Simulation summary

crystal, symmetry, system, functional, result, expt.
In2GaP3, P3m1, -, GFN1-xTB (tight binding), volume 24.9 Å³ per atom, -
Ge2SbBiTe5, P3m1, -, LDA, hole mass (harmonic mean over directions) 0.061 m_e, -
Ti2SrPbO6, Fm-3m, -, MACE-MPA-0 (machine-learned potential), lowest optical phonon at the zone centre (negative if imaginary) -151.4 cm⁻¹, -
triiron tetraselenide, C2/m, FM spin arrangement, PBEsol, density of states within about 0.4 eV of the Fermi level 0.891 states/eV per atom; spin polarisation near the Fermi level -20.52 %; largest spin moment on one atom 1.174 μB, "Fe3Se4 (monoclinic, pseudo NiAs type, C2/m): ordered moment = 2.89 μB (powder, for Fe, 4.2 K, Fe(1) site, 2(c), neutron diffraction)"
Sc3In2AlN6, P3m1, +1.5% biaxial strain in the (0001) plane, PBEsol, electron effective mass 0.38 electron masses, -
GeSiN2O, Cm, -, GW (G0W0 from PBEsol), calculated smallest direct gap 6.048 eV, -
MoTi, Pm-3m, -, LDA, volume 14.9 Å³ per atom, -
ordered Al0.75In0.25N, Pm-3m, 6 GPa, r2SCAN, electron effective mass 0.37 electron masses, -
Zn3GeO4, R3m, under biaxial strain of +0.5% in the (0001) plane, rev-vdW-DF2, "energy relative to the unstrained cell 0.379 meV/atom; mean in-plane stress, positive in tension 1.143 GPa", -
WTiN, P3m1, -, r2SCAN, formation energy -0.87 eV per atom, -
ordered HgTe0.25Se0.75, P-43m, -, PET-OMAD-S (machine-learned potential), volume 30.3 Å³ per atom, -
AlSb2PTe5, P3m1, -, LDA, volume 27.6 Å³ per atom, -
ZnTiO3, Pna21, -1.5% biaxial strain in the (001) plane, PET-OMat-S+D3(BJ) (machine-learned potential), lowest optical phonon at the zone centre (negative if imaginary) 94.56 cm⁻¹, -
CoCaF5, C2/c, -, PBE+U, formation energy -3.12 eV per atom, -
Al3PAs2, P3m1, -, revPBE, electron effective mass 0.33 electron masses, -
ordered W0.5Mo0.5S1.75Se0.25, Pm, -, PET-OMAD-S+D3(BJ) (machine-learned potential), volume 16.7 Å³ per atom, -
sulvanite-type copper tantalum selenide, P-43m, uniaxially strained by +2.4% along [111], PBEsol, static dielectric constant 7.7, -
ordered WS1.25Te0.75, Cm, under biaxial strain of -2.4% in the (100) plane, MACE-MPA-0+D3(BJ) (machine-learned potential), volume 19.5 Å³ per atom, -
AlFeLa2O6, P4/mmm, -, PBEsol, density of states within about 0.2 eV of the Fermi level 0.277 states/eV per atom; spin polarisation near the Fermi level -55.26 %, -
Ge5Si3, Cm, -, PBE, calculated band gap 0.44 eV, -
ordered Mg2Ge0.5Si0.5O4, P3m1, lattice fixed to that of Mg4SnSiO8, r2SCAN, mean distance to the nearest neighbour 1.825 Å; mean distance from the Ge site to its 4 nearest neighbours 1.782 Å, -
MoS2, -, "sheet, +1.5% uniaxial strain in its plane, at right angles to a shortest lattice vector, other dimensions held", PBE, lowest optical phonon at the zone centre (negative if imaginary) 272.9 cm⁻¹, -
Ni9Pt2Fe, P4/mmm, under biaxial strain of +1% in the (110) plane, PBE, calculated band gap 0.00 eV, -
Fe2CeDySi2, P4mm, under biaxial strain of +1% in the (001) plane, PBEsol, magnetic moment 0.80 μB per atom, -